Computed values

With DFT-r2SCAN, we obtain for Pa2KCs2O7 (space group I4/mmm) a theoretical band gap with spin-orbit coupling of 0.00 eV.